Simulation summary

Within PBEsol, Rb3Cr3Te5S (space group Cm, no. 8) is found to have a K0 of 38 GPa.
the La-Au-Zn-Sn compound LaAu2ZnSn (space group F222, no. 22) was studied in MACE-MPA-0 (machine-learned potential), where its cell volume per atom equals 22.9 Å3/atom.